Simulation summary

α-quartz SiO2(0001) with 9.7 geminal silanols per nm², C atom (bonded to 3 H and Al; one of 2 alike) of intact adsorbed AlMe2Cl, coverage 0.70 per nm² by r²SCAN ΔSCF on r²SCAN+rVV10 geometries (remark: its lab check passed, but had no case like this) => BE(C 1s) relative to E_vac of the surface prior to adsorption (single-line experimental calibration) 288.53 eV